Task: estimate the r²SCAN result for Ga5Cu2Y4 [No. 10].
Answer: reflectivity for light of wavelength 450 nm 50 %, reflectivity for light of wavelength 550 nm 52 %, reflectivity for light of wavelength 633 nm 55 % and reflectivity for light of wavelength 650 nm 56 %